Pb₃PtS₄ in Cmmm was studied in DFT (PBEsol), where its enthalpy of formation equals -0.31 eV per atom.
Within PBE+D3(BJ), MoReS₂Te₂ in P3m1 is found to have an enthalpy of formation of -0.34 eV per atom.
Within revPBE, BaCo2AsPO8 in R3 is found to have an enthalpy of formation of -1.63 eV per atom.
WMoO6 in P4/n was studied in TPSS (remark: doubtful: it includes the strain energy of another functional's geometry), where its enthalpy of formation equals -1.96 eV per atom.
Within r2SCAN meta-GGA, Si₃Sn₂ in Cm (remark: doubtful: it includes the strain energy of another functional's geometry) is found to have an enthalpy of formation of 0.13 eV per atom.
Within DFT (PBE), AlBa₂O₆Sb in P4/mmm (remark: doubtful: it includes the strain energy of another functional's geometry) is found to have an enthalpy of formation of -2.40 eV per atom.
Within r2SCAN meta-GGA, NaBiO2 in C2/m (remark: doubtful: it includes the strain energy of another functional's geometry) is found to have an enthalpy of formation of -1.38 eV per atom.
Ge₄TaW in Cmmm was studied in DFT (PBE), where its enthalpy of formation equals -0.05 eV per atom.
Ge₇Si₄Sn₃ in Cm was studied in DFT-LDA (remark: doubtful: it includes the strain energy of another functional's geometry), where its enthalpy of formation equals 0.06 eV per atom.
HfO₈TiZr₂ in P4̄m2 was studied in MACE-MPA-0+D3(BJ) (machine-learned potential), where its enthalpy of formation equals -3.46 eV per atom.
Within r2SCAN meta-GGA, Ga₂InN₇Sc₂Y₂ in Imm2 is found to have an enthalpy of formation of -1.14 eV per atom.
AsGaIIn in P6̄m2 was studied in rev-vdW-DF2, where its enthalpy of formation equals -0.21 eV per atom.
Hf2Nb2TiC5 in I4mm was studied in PET-OMat-S (machine-learned potential), where its enthalpy of formation equals -0.79 eV per atom.
Within r2SCAN meta-GGA, Pb₆S₃Se₅Zn₂ in Pm is found to have an enthalpy of formation of -0.67 eV per atom.
Within PET-OMat-S (machine-learned potential), BaMnSb₂ in I4/mmm (remark: not the ground state) is found to have an enthalpy of formation of -0.46 eV per atom.
Within DFT (PBEsol), AgBr₃Li₂ in C2/m (remark: doubtful: it includes the strain energy of another functional's geometry) is found to have an enthalpy of formation of -1.22 eV per atom.
MoSe₄Ti in Imma was studied in DFT (PBE), where its enthalpy of formation equals -0.72 eV per atom.
Within r2SCAN+rVV10, Mo3SnS4Se4 in Pmm2 (remark: doubtful: it includes the strain energy of another functional's geometry) is found to have an enthalpy of formation of -0.58 eV per atom.
tungsten trisulfide in P4/ncc was studied in PBE+D3(BJ), where its enthalpy of formation equals -0.40 eV per atom.
PtRu₃ in Immm was studied in DFT (PBE) (remark: doubtful: it includes the strain energy of another functional's geometry), where its enthalpy of formation equals 0.39 eV per atom.
Within PBE+U, As₂HgNi₂O₈ in Fddd is found to have an enthalpy of formation of -1.34 eV per atom.
BrClV in Cm was studied in PBE+D3(BJ), where its enthalpy of formation equals -1.12 eV per atom.
C₂GePb₃ in P3m1 was studied in r2SCAN meta-GGA, where its enthalpy of formation equals 1.09 eV per atom.
Within DFT (PBE), Al₃FeZn₂ in R3̄c is found to have an enthalpy of formation of -0.07 eV per atom.